First-principles data

Compound	Symmetry	Theory	Result
Rb3TbF6	I4/mmm	at 0 K, the Pockels tensor	largest clamped Pockels coefficient r 0.00 pm/V; largest clamped n³r over the permittivity along the field 0.00 pm/V; clamped n³r in the best direction 0.0 pm/V
O7P2Ti	#14	at 0 K, the Pockels tensor	largest clamped Pockels coefficient r 0.00 pm/V; clamped n³r over the permittivity along the field in the best direction 0.00 pm/V; largest clamped n³r 0.00 pm/V
AgNbO3	R3c	at 0 K, r2SCAN	largest clamped Pockels coefficient r 34.49 pm/V; largest clamped n³r over the permittivity along the field 12.53 pm/V; clamped n³r in the best direction 493.8 pm/V
InSbSe	#6	at 0 K, r2SCAN+rVV10	largest clamped Pockels coefficient r 3.69 pm/V; largest clamped n³r 74.1 pm/V; clamped n³r over the permittivity along the field in the best direction 8.84 pm/V
α-NaVO3	C2/c	at 0 K, the Pockels tensor	largest clamped Pockels coefficient r 0.00 pm/V; clamped n³r over the permittivity along the field in the best direction 0.00 pm/V; largest clamped n³r 0.00 pm/V
KTlSe	P21/m	at 0 K, the Pockels tensor	largest clamped Pockels coefficient r 0.00 pm/V; clamped n³r over the permittivity along the field in the best direction 0.00 pm/V; largest clamped n³r 0.00 pm/V
SrTa2Si4O14	Pc	at 0 K, r2SCAN	largest clamped Pockels coefficient r 40.20 pm/V; clamped n³r in the best direction 241.9 pm/V; largest clamped n³r over the permittivity along the field 10.39 pm/V